Simulation summary

crystal; case; functional; remark; result
amorphous oxide with a metal composition of In:Ga:Zn = 5:1:3; "O atom (bonded to 2 In and 2 Zn; 2.88 Å from the defect) at an O vacancy holding one H (charge -1; as H on metal; the missing O was bonded to 1 Ga and 2 Zn; nearest metals In at 1.6 Å, In at 1.8 Å, Zn at 1.9 Å, Zn at 3.5 Å and In at 3.6 Å)"; LAK on r2SCAN geometries; "such values missed their lab check; a learned potential made the glass; it may ionize in a larger cell; metals trap two of the electrons, and in HSE06 such forms are almost never as stable as charge +1"; ¹⁷O quadrupole coupling C_Q (eQV_zz/h) 1.80 MHz
amorphous Ga-Zn-O with Ga:Zn = 5:1; "O atom (bonded to 2 Ga; 3.90 Å from the defect) at an O vacancy holding two H (charge 0; as two H on metals; the missing O was bonded to 2 Ga and 2 Zn; nearest metals Zn at 1.8 Å, Ga at 2.0 Å, Ga at 2.1 Å, Zn at 2.3 Å and Ga at 3.3 Å)"; DFT-r2SCAN; "such values missed their lab check; a learned potential made the glass"; "¹⁷O quadrupole coupling C_Q (eQV_zz/h) 5.81 MHz; asymmetry ηQ of the quadrupole coupling tensor 0.62"
a-InGaZnO₄ at a low density of 5.53 g/cm³; "O atom (bonded to 3 Ga; 2.67 Å from the defect) at an O vacancy holding two H (charge 0; as two H on metals; the missing O was bonded to 1 In and 2 Ga; nearest metals Ga at 1.6 Å, In at 2.2 Å, Ga at 2.5 Å, Zn at 2.9 Å and Ga at 3.6 Å)"; DFT-r2SCAN; "such values missed their lab check; a learned potential made the glass"; "¹⁷O quadrupole coupling C_Q (eQV_zz/h) 5.17 MHz; asymmetry ηQ of the quadrupole coupling tensor 0.22"
amorphous In-Zn oxide (In:Zn = 1:5); "O atom (bonded to 5 Zn; 2.96 Å from the defect) at interstitial H (charge +1; as a hydroxyl; nearest metals Zn at 2.4 Å, Zn at 2.5 Å, Zn at 2.5 Å, Zn at 2.6 Å and Zn at 2.7 Å)"; LAK on r2SCAN geometries; "such values missed their lab check; a learned potential made the glass; includes a lasting rearrangement of the glass"; ¹⁷O quadrupole coupling C_Q (eQV_zz/h) -1.76 MHz
amorphous In-Ga-Zn oxide (In:Ga:Zn = 1:1:2); "O atom (bonded to 1 In, 1 Ga and 2 Zn; to 1 In, 1 Ga and 1 Zn without the defect; 2.76 Å from the defect) at interstitial H (charge -1; as H on metal; nearest metals Zn at 1.7 Å, In at 2.0 Å, Zn at 2.5 Å, Ga at 3.1 Å and Zn at 3.1 Å)"; LAK on r2SCAN geometries; "such values missed their lab check; a learned potential made the glass; usually not the lowest form at this charge"; ¹⁷O quadrupole coupling C_Q (eQV_zz/h) -2.20 MHz
amorphous In-Ga-O with In:Ga = 1:1; O atom (bonded to 1 In and 3 Ga at 1.88 to 2.15 Å), defect-free, quenched sample 1; r2SCAN with semicore states; "such values missed their lab check; a learned potential made the glass"; ¹⁷O quadrupole coupling C_Q (eQV_zz/h) -2.57 MHz
amorphous In-Ga-O with In:Ga = 3:1; O atom (bonded to 2 In and 2 Ga at 1.90 to 2.19 Å), defect-free, quenched sample 1; HSE06 on r2SCAN geometries; "such values missed their lab check; a learned potential made the glass"; ¹⁷O quadrupole coupling C_Q (eQV_zz/h) 2.45 MHz
amorphous oxide with a metal composition of In:Ga:Zn = 3:1:2; "O atom (neighbours Zn at 2.07 Å (which has 4 O), In at 2.15 Å (5 O), In at 2.20 Å (5 O), In at 2.25 Å (5 O); 3.34 Å from the defect) at an O vacancy (charge +2; the missing O was bonded to 3 In and 1 Zn; nearest metals Zn at 1.9 Å, In at 1.9 Å, In at 2.6 Å, In at 2.9 Å and In at 3.0 Å)"; LAK on r2SCAN geometries; "such values missed their lab check; a learned potential made the glass"; "¹⁷O quadrupole coupling C_Q (eQV_zz/h) 2.19 MHz; asymmetry ηQ of the quadrupole coupling tensor 0.37"
amorphous In-Zn oxide (In:Zn = 1:1); "O atom (bonded to 4 Zn; 3.12 Å from the defect) at an O vacancy (charge 0; the missing O was bonded to 3 In and 1 Zn; nearest metals Zn at 1.9 Å, In at 2.1 Å, In at 2.2 Å, In at 2.7 Å and Zn at 3.3 Å)"; DFT-r2SCAN; "such values missed their lab check; a learned potential made the glass; the structure isn't a minimum in HSE06; it may ionize in a larger cell"; "¹⁷O quadrupole coupling C_Q (eQV_zz/h) 2.83 MHz; asymmetry ηQ of the quadrupole coupling tensor 0.21"
amorphous oxide with a metal composition of In:Ga:Zn = 2:2:1; "O atom (bonded to 1 In, 1 Ga and 1 Zn; 1.85 Å from the defect) at interstitial H (charge +1; as a hydroxyl; nearest metals Zn at 2.5 Å, Zn at 2.7 Å, Ga at 2.8 Å, In at 2.8 Å and In at 2.9 Å)"; DFT-r2SCAN; "such values missed their lab check; a learned potential made the glass"; "¹⁷O quadrupole coupling C_Q (eQV_zz/h) 3.59 MHz; asymmetry ηQ of the quadrupole coupling tensor 0.32"
amorphous oxide with a metal composition of In:Ga:Zn = 1:4:1; O atom (bonded to 2 Ga and 1 Zn at 1.84 to 1.96 Å), defect-free, quenched sample 1; r2SCAN with semicore states; "such values missed their lab check; a learned potential made the glass"; ¹⁷O quadrupole coupling C_Q (eQV_zz/h) 6.57 MHz
amorphous In-Ga-Zn oxide (In:Ga:Zn = 1:3:6); O atom (bonded to 2 Ga and 1 Zn at 1.79 to 2.34 Å), defect-free, quenched sample 2; r2SCAN with semicore states; "such values missed their lab check; a learned potential made the glass"; ¹⁷O quadrupole coupling C_Q (eQV_zz/h) 4.75 MHz